{"formula": "polar orthorhombic (Pca21) ZrO2 with Ca on 3.12% of the cation sites and compensating vacancies on 1.56% of the O sites", "case": "(111) film at -2% biaxial strain, one quasi-random Zr31CaO63 cell, uniform polarization reversal with the polar and spacer layers swapping roles", "xc": "r²SCAN+rVV10", "remark": "not checked against measurements", "switching barrier [meV per formula unit]": 39.7, "energy of the reversed state relative to the start, with the dopants left in place [meV per formula unit]": 28.3, "spontaneous polarization (half the charge switched along c) [μC/cm²]": 52.0, "spontaneous polarization (normal to the film) [μC/cm²]": 31.0}
{"formula": "surface reaction Si₂H₆_ads → SiH₃SiH₂_ads + H_ads on Mo(110) with 8.0 × 10¹⁴ cm⁻² of preadsorbed O", "case": "1.12 nm² cell", "xc": "rev-vdW-DF2", "remark": "the layer rearranges into a higher form than its reference, and a lower one may exist", "Si-H distance in the transition state (breaking bond) [Å]": 1.72, "magnitude of the transition state's imaginary frequency (rigid slab) [cm-1]": 139, "net Bader charge on the adsorbate in the transition state [e]": -0.71, "zero-point correction to the forward barrier [eV]": -0.03}
{"formula": "bare Cu(111)", "case": "tricarbonyl(trimethylenemethane)ruthenium adsorbed on a full inhibitor layer of hexanethiol (bound by HexSH → C6H13S* + ½ H2; 6.1 per nm²), 1.48 nm² cell, gas at 10 Pa", "xc": "transition-state theory on r²SCAN+rVV10", "remark": "not checked against measurements; with estimated vibrations", "log10 of the equilibrium fractional coverage by the intact molecule, ignoring reactions (250 °C)": -11.4}
{"formula": "Y–Ta pair (neutral atoms, isolated)", "case": "lowest electronic state found, head-on collision, by centre-of-mass energy", "xc": "scalar-relativistic Hartree-Fock", "remark": "not checked against measurements", "distance of closest approach (at 300 eV) [Å]": 0.941, "distance of closest approach (at 1000 eV) [Å]": 0.696, "distance of closest approach (at 3000 eV) [Å]": 0.514}
{"formula": "am-In₂O₃", "case": "In atom (bonded to 5 O; 3.94 Å from the defect) at interstitial H (charge -1; as a hydroxyl; nearest metals In at 2.5 Å, In at 2.5 Å, In at 2.6 Å, In at 2.8 Å and In at 2.8 Å)", "xc": "HSE06 on r²SCAN geometries", "remark": "such values missed their lab check, which had only other elements; a learned potential made the glass; it may ionize in a larger cell; metals trap two of the electrons, and in HSE06 such forms are almost never as stable as charge +1; includes a lasting rearrangement of the glass", "quadrupole coupling C_Q of ¹¹⁵In [MHz]": -146}
{"formula": "4H-SiC", "case": "defect pair of boron on the silicon site and boron on the silicon site, 4H polytype, charge 0, on the Si site with 4 C at 1.89 to 1.90 Å, atom: B with 4 C at 1.60 to 1.98 Å, part of the defect", "xc": "r²SCAN ΔSCF", "remark": "such values missed their lab check, which had only other elements", "core-level B 1s binding-energy shift (relative to B on Si's site at charge -1) [eV]": 0.46, "initial-state part of the B 1s shift (relative to B on Si's site at charge -1) [eV]": 0.39, "final-state (screening) part of the B 1s shift (relative to B on Si's site at charge -1) [eV]": 0.07}
{"formula": "gaseous HfCl4(NCMe)", "case": "name: (acetonitrile)tetrachlorohafnium", "xc": "ωB97M-V//ωB97X-D3(BJ)", "root-mean-square radius of the extra electron's orbital in the relaxed anion [Å]": 2.0}
{"formula": "electron-induced loss of a singly charged hydrogen cation from gas-phase CHF₂Br leaving neutral CF₂Br and 2 free electrons", "xc": "PBE0-D3(BJ)//ωB97X-D3(BJ)", "thermochemical threshold energy at 0 K [eV]": 17.72}